{"compound": "amorphous InGaZnO4 (cooled at 270 K/ps)", "system": "Ga atom (bonded to 4 O at 1.80 to 1.87 Å), defect-free, quenched sample 4", "method": "HSE06 on r²SCAN geometries", "remark": "such values missed their lab check; a learned potential made the glass", "nuclear quadrupole coupling constant C_Q of ⁷¹Ga [MHz]": -12.1}